First-principles data

Compound, System, Method, Remark, "Lowest segregation energy, referenced to an interstitial site in bulk W (negative values favour segregation) [eV]"
N solute atom at the Σ9 (114) symmetric tilt grain boundary about the [1-10] axis in body-centred cubic W, one solute per 0.85 nm² of boundary area, r²SCAN, this method missed its lab check, -2.61